C2H6 + bare rutile SnO2(110) system, coverage 0.78 × 10¹⁴ cm⁻², molecular state by r2SCAN+rVV10 → shortest bond from adsorbate H to surface Sn 2.37 Å, largest change in C-H bond length on adsorption 0.015 Å, largest change in C-C bond length on adsorption 0.002 Å